{"formula": "GaIrCl6", "sg": "C2, monoclinic", "xc": "r2SCAN+rVV10", "formation energy [eV/atom]": -1.1}
{"formula": "PtCuAu", "sg": "Cmcm, orthorhombic", "xc": "r2SCAN", "C_abs/V of a small sphere in water (400–700 nm) [μm²/μm³]": 20, "C_abs/V of a small sphere in water (700–1350 nm) [μm²/μm³]": 4.4}
{"formula": "Ti2V2O7", "sg": "C2/m, monoclinic", "xc": "r2SCAN+U", "mass density [g/cc]": 3.86}
{"formula": "K3Nb2AsSe11", "sg": "Cc", "xc": "r2SCAN+rVV10", "m_e* (DOS) [mₑ]": 2.9, "effective density of states for electrons at room temperature [cm⁻³]": 1.3e+20, "energy distance from the lowest conduction band to the next [eV]": 0.00, "hole effective mass [mₑ]": 6.9, "hole density-of-states effective mass [mₑ]": 9.7, "effective DOS N_v (T = 300 K) [cm⁻³]": 7.5e+20}
{"formula": "C4H10N8NiS2", "sg": "C2/c", "xc": "r2SCAN+rVV10", "energy separation between the two highest valence bands [eV]": 0.00}
{"formula": "V4GaC2P", "sg": "P-6m2", "xc": "r2SCAN", "average Bader charge of V [e]": 1.30, "average Bader charge of Ga [e]": -0.62, "average Bader charge of C [e]": -1.76, "average Bader charge of P [e]": -1.07}
{"formula": "La2Pt4AuSi3", "sg": "P-4m2, tetragonal", "xc": "r2SCAN", "C_abs/V of a small sphere in water (400–700 nm) [μm²/μm³]": 19, "C_abs/V of a small sphere in water (700–1350 nm) [μm²/μm³]": 6.7}
{"formula": "Sc2AgIn", "sg": "P4/mmm, tetragonal", "xc": "r2SCAN", "Sc–Ag nearest-neighbor distance [angstrom]": 3.02, "Sc–In nearest-neighbor distance [angstrom]": 3.02}
{"formula": "Y3RhPd2In2Sn", "sg": "Amm2", "xc": "r2SCAN", "Rh–Sn nearest-neighbor distance [angstrom]": 2.70, "Rh–In nearest-neighbor distance [angstrom]": 2.77, "Pd–Sn nearest-neighbor distance [angstrom]": 2.88, "Y–Pd nearest-neighbor distance [angstrom]": 3.00}
{"formula": "Y2ZrAs3", "sg": "I4/mmm, tetragonal", "xc": "r2SCAN", "4d-projected electron count per Y site in the occupied bands": 2.1, "4d-projected electron count per Zr site in the occupied bands": 2.8, "band center ε_4d − E_F of occupied Zr states [eV]": -3.11, "4s-projected electron count per As site in the occupied bands": 1.5, "band center ε_4s − E_F of occupied As states [eV]": -11.25, "4p-projected electron count per As site in the occupied bands": 3.9}
{"formula": "HgP2", "sg": "P43212, tetragonal", "xc": "r2SCAN shifted to the HSE06 gap", "zero-frequency electronic refractive index": 3.31, "high-frequency dielectric constant ε_∞": 11.0, "refractive index at 589 nm": 4.25, "static electronic birefringence": 0.024, "birefringence at a wavelength of 589 nm": 0.085, "photon energy at which the direct absorption coefficient reaches 1 μm⁻¹ [eV]": 1.99}
{"formula": "Ti4AuZn5", "sg": "C2/m, monoclinic", "xc": "r2SCAN", "density of states at the Fermi energy [per eV per atom]": 0.59}
{"formula": "C14H16F2O2", "sg": "P-1, triclinic", "xc": "r2SCAN+rVV10 shifted to the HSE06 gap", "photon energy at which the direct absorption coefficient reaches 1 μm⁻¹ [eV]": 5.37, "theoretical E_onset − E_g [eV]": 0.08, "photon energy at which the direct absorption coefficient reaches 10 μm⁻¹ [eV]": 5.54, "α_dir(589 nm) [per μm]": 0.00, "limiting efficiency of a 0.5-micrometre-thick solar cell based on the direct absorption spectrum [%]": 0.0}
{"formula": "ThIrBC", "sg": "P4/nmm, tetragonal", "xc": "r2SCAN", "D(E_F) with spin-orbit interaction [per eV per atom]": 0.23}
{"formula": "Sc5ZrCo4", "sg": "P4/mmm, tetragonal", "xc": "r2SCAN", "maximum sphere-projected spin moment [μ_B]": 1.23}
{"formula": "CrCu4Sn", "sg": "F-43m, cubic", "xc": "r2SCAN", "total magnetic moment per atom [μB/atom]": 0.7}
{"formula": "C9H12N2O3", "sg": "P-1, triclinic", "xc": "r2SCAN+rVV10", "2p-projected electron count per C site in the occupied bands": 2.7, "centre of gravity of the occupied C 2p states with respect to the top of the valence band [eV]": -4.64, "1s-projected electron count per H site in the occupied bands": 0.8, "centre of gravity of the occupied H 1s states with respect to the top of the valence band [eV]": -5.29, "2p-projected electron count per O site in the occupied bands": 4.5, "centre of gravity of the occupied O 2p states with respect to the top of the valence band [eV]": -3.55}
{"formula": "NbV2C", "sg": "Cmcm, orthorhombic", "xc": "r2SCAN", "mean interband ε″ (800–2500 nm)": 37}
{"formula": "Hf4PdN2", "sg": "Cmcm", "xc": "r2SCAN", "C_abs/V of a small sphere in water (400–700 nm) [μm²/μm³]": 18, "C_abs/V of a small sphere in water (700–1350 nm) [μm²/μm³]": 5.6}
{"formula": "Ti4In3", "sg": "P6/mmm", "xc": "r2SCAN", "CIELAB lightness": 78, "CIELAB red-green coordinate a*": -4, "CIELAB b*": 8, "chroma C*": 9}
{"formula": "C22H30N4O6", "sg": "P-1", "xc": "r2SCAN+rVV10", "average volume per atom [A^3/atom]": 8}
{"formula": "Y3AsSe2", "sg": "P-3m1", "xc": "r2SCAN", "principal EFG component V_zz at the As site [×10²¹ V/m²]": 1.42, "quadrupole asymmetry parameter for arsenic": 0.00, "magnitude of the As quadrupole coupling constant [MHz]": 10.7, "highest ν_NQR(As) [MHz]": 5.34, "principal EFG component V_zz at the Se site [×10²¹ V/m²]": -0.70, "quadrupole asymmetry parameter for selenium": 0.00}
{"formula": "KBS2O8", "sg": "P4/ncc, tetragonal", "xc": "r2SCAN", "electronic band gap at the r2SCAN level without SOC [eV]": 7.29}
{"formula": "Zr3Au4Ge4", "sg": "Pm, monoclinic", "xc": "r2SCAN", "average volume per atom [A^3/atom]": 19}